Computed values

According to r2SCAN (VASP), Ge on B's site at the coherent twin boundary on (111) in BAs [F-43m] (ortho-twin, in the +1 charge state) (remark: not checked against measurements; uncertain by about 0.005 eV from the potential step across the fault) has a segregation energy (on the site nearest the fault plane, negative if bound, from the side of the polar fault on which the guest's energy is lower) of -0.088 eV.